Computed values

We ran r2SCAN on Cu2GeS3 (Imm2) (elements: metals) and found that its E_form of the lowest-energy stoichiometric antisite pair is 1.58 eV.

When PbPoO3 (P21/c) (elements: metals) is calculated with r2SCAN, the E_form of the lowest-energy stoichiometric antisite pair is 0.48 eV.

When YMnSi (P4/nmm) (elements: metals) is calculated with r2SCAN, the E_form of the lowest-energy stoichiometric antisite pair is 2.83 eV.

We ran r2SCAN on Y11Al2Ge8 (I4/mmm) and found that its E_form of the lowest-energy stoichiometric antisite pair is 0.42 eV.

We ran r2SCAN on SrGe (P212121) (elements: metals) (remark: another defect is cheaper) and found that its E_form of the lowest-energy stoichiometric antisite pair is 3.39 eV.

When Na2IrN (P3_112) (elements: metals) is calculated with r2SCAN, the E_form of the lowest-energy stoichiometric antisite pair is 2.26 eV.

We ran r2SCAN on orthorhombic calcium zirconium oxide and found that its E_form of the lowest-energy stoichiometric antisite pair is 1.96 eV.

When NaCaP (F-43m) (elements: metals) is calculated with r2SCAN, the E_form of the lowest-energy stoichiometric antisite pair is 0.23 eV.

When ThPdSn (F-43m) (elements: metals) is calculated with r2SCAN (remark: another defect is cheaper), the E_form of the lowest-energy stoichiometric antisite pair is 4.03 eV.

We ran r2SCAN on half-Heusler FeNiSb (elements: metals) and found that its E_form of the lowest-energy stoichiometric antisite pair is 1.04 eV.

We ran r2SCAN on K2Zn2ZrS5 (C2/m) (elements: metals) and found that its E_form of the lowest-energy stoichiometric antisite pair is 1.16 eV.

We ran r2SCAN+rVV10 on GeOsSe (Pmn2_1) (elements: metals) and found that its E_form of the lowest-energy stoichiometric antisite pair is 4.90 eV.

When inverse Heusler Mn2CoSi (F-43m) (elements: metals) is calculated with r2SCAN, the E_form of the lowest-energy stoichiometric antisite pair is -0.39 eV.

We ran r2SCAN on OsAs2Se (P1) and found that its E_form of the lowest-energy stoichiometric antisite pair is 5.38 eV.

We ran PBEsol on La6Cu5Sb8 (I-4) (elements: metals) and found that its E_form of the lowest-energy stoichiometric antisite pair is 2.44 eV.

We ran r2SCAN on indium(III) arsenide (P4_2/mnm) (elements: metals) and found that its E_form of the lowest-energy stoichiometric antisite pair is 2.72 eV.

We ran HSE06 on Bi2O2Te (I4/mmm) and found that its E_form of the lowest-energy stoichiometric antisite pair is 2.85 eV.

We ran r2SCAN on FeSi-type RuSi (P213) and found that its E_form of the lowest-energy stoichiometric antisite pair is 2.69 eV.

We ran r2SCAN on Y5Cu4Bi3 (P-3m1) (elements: metals) and found that its E_form of the lowest-energy stoichiometric antisite pair is 1.55 eV.

When LiLa3MgO6 (R-3c) (elements: metals) is calculated with r2SCAN, the E_form of the lowest-energy stoichiometric antisite pair is 0.38 eV.

When SrRuSi2 (Cmcm) (elements: metals) is calculated with r2SCAN, the E_form of the lowest-energy stoichiometric antisite pair is 2.13 eV.

When ScCo4Bi (F-43m) (elements: metals) is calculated with r2SCAN, the E_form of the lowest-energy stoichiometric antisite pair is 0.90 eV.

When inverse spinel nickel gallate (Imma) (elements: metals) is calculated with r2SCAN, the E_form of the lowest-energy stoichiometric antisite pair is 0.13 eV.

We ran LDA on lanthanum pentanickel (P6/mmm) (elements: metals) (remark: another defect is cheaper) and found that its E_form of the lowest-energy stoichiometric antisite pair is 4.59 eV.

When Cu2NbSi (Cmcm) (elements: metals) is calculated with LDA, the E_form of the lowest-energy stoichiometric antisite pair is 1.12 eV.

When SrMgGe (Pnma) (elements: metals) is calculated with r2SCAN, the E_form of the lowest-energy stoichiometric antisite pair is 1.61 eV.

When Ag2HgSiSe4 (Pc) (elements: metals) is calculated with r2SCAN+rVV10, the E_form of the lowest-energy stoichiometric antisite pair is 0.05 eV.

We ran r2SCAN+rVV10 on indium monotelluride (R-3m) (elements: metals) and found that its E_form of the lowest-energy stoichiometric antisite pair is 3.00 eV.

We ran r2SCAN+rVV10 on TlDyS2 (R-3m) and found that its E_form of the lowest-energy stoichiometric antisite pair is 2.96 eV.

We ran r2SCAN on Cs2InRhTe2Se2 (R-3m) (elements: metals) and found that its E_form of the lowest-energy stoichiometric antisite pair is 2.43 eV.

We ran r2SCAN on ScCoGe (P4/nmm) (elements: metals) and found that its E_form of the lowest-energy stoichiometric antisite pair is 2.91 eV.

We ran r2SCAN on La3CdP3Te (R3m) (elements: metals) and found that its E_form of the lowest-energy stoichiometric antisite pair is 1.57 eV.